DFT results

Calculations on the neutral N interstitial in La8SiSb5 (space group I-4) (28-site supercell) with MGGAC yield a near-Fermi-level density of states (DOS, window half-width ≈ 0.4 eV) of 0.770 states/eV per atom.
Calculations on Ti3NbGe8 (space group C222) with DFT-r2SCAN yield a near-Fermi-level density of states (DOS, window half-width ≈ 0.4 eV) of 0.307 states/eV per atom.
Calculations on La4PdSeS2 (space group P2/m) with DFT-PBEsol yield a near-Fermi-level density of states (DOS, window half-width ≈ 0.4 eV) of 0.611 states/eV per atom.
With r2SCAN+SOC, we obtain for a neutral Pt vacancy (site 2 of 3) in Pt3B (space group P2221) (32-atom cell) a near-Fermi-level density of states (DOS, window half-width ≈ 0.4 eV) of 0.468 states/eV per atom.
Calculations on Ta substituting for Sc in ScZr2In3 (space group Cmmm) (1 in 6) with DFT-HSE06 yield a near-Fermi-level density of states (DOS, window half-width ≈ 0.4 eV) of 0.546 states/eV per atom.
Calculations on SnSbAs2 (space group R3m) with rVV10 yield a near-Fermi-level density of states (DOS, window half-width ≈ 0.4 eV) of 0.475 states/eV per atom, a single-crystal elastic constant C11 of 72.62 GPa, a single-crystal elastic constant C12 of 32.23 GPa, a single-crystal elastic constant C13 of 18.70 GPa, a single-crystal elastic constant C33 of 35.95 GPa and a single-crystal elastic constant C44 of -8.86 GPa.
With DFT-r2SCAN, we obtain for LaZnAl (space group C2/m) a near-Fermi-level density of states (DOS, window half-width ≈ 0.4 eV) of 0.500 states/eV per atom, a Voigt–Reuss–Hill shear modulus of 41.25 GPa, a Young's modulus E in the Hill approximation of 99.31 GPa, a Poisson's ratio (Voigt–Reuss–Hill average) of 0.204, a polycrystalline longitudinal sound velocity of 4.471 km s⁻¹ and a v_t (polycrystal) of 2.727 km s⁻¹.
With DFT-r2SCAN, we obtain for Au substituting for Rh in ScHfRhCo (space group F-43m) (1 in 8) a near-Fermi-level density of states (DOS, window half-width ≈ 0.4 eV) of 0.467 states/eV per atom, a spin polarisation in the vicinity of the Fermi level of 29.55 %, a total magnetization of the cell of 9.887 μB and a highest spin moment of any atom of 1.533 μB.
Calculations on TiTaSe4 (space group P-1) with rev-vdW-DF2 yield a near-Fermi-level density of states (DOS, window half-width ≈ 0.4 eV) of 0.495 states/eV per atom.
Calculations on Au4Cu2Zn3 (space group C2/m) with WC yield a near-Fermi-level density of states (DOS, window half-width ≈ 0.4 eV) of 0.276 states/eV per atom.
With DFT-HSE06, we obtain for Sc3AgIn2 (space group P-3m1) a near-Fermi-level density of states (DOS, window half-width ≈ 0.4 eV) of 0.526 states/eV per atom.
With DFT-PBEsol, we obtain for Pd at the Ir position in La2IrGe3 (space group P6/mmm) (1/4 substitution) a near-Fermi-level density of states (DOS, window half-width ≈ 0.4 eV) of 0.437 states/eV per atom.
With r2SCAN+rVV10+SOC, we obtain for Pb substituting for Al in Fr2AlSb2 (space group C2/c) (1 in 6) (remark: doubtful: the average over energy may be far from the value at the Fermi level itself, and can even change the other way) a near-Fermi-level density of states (DOS, window half-width ≈ 0.4 eV) of 0.668 states/eV per atom.
With DFT-r2SCAN, we obtain for CaAg2TeSe4 (space group Imma) a near-Fermi-level density of states (DOS, window half-width ≈ 0.4 eV) of 0.370 states/eV per atom.
With DFT-PBEsol, we obtain for a neutral vacancy on the Pt sublattice (10-fold site) in Pt5InBi (space group P4/mmm) (28-site supercell) a near-Fermi-level density of states (DOS, window half-width ≈ 0.4 eV) of 0.416 states/eV per atom.
Calculations on a neutral vacancy on the Se sublattice (site 2 of 2) in Sn6As2Se3S (space group P-1) (36-site supercell) with DFT-HSE06 yield a near-Fermi-level density of states (DOS, window half-width ≈ 0.4 eV) of 0.273 states/eV per atom.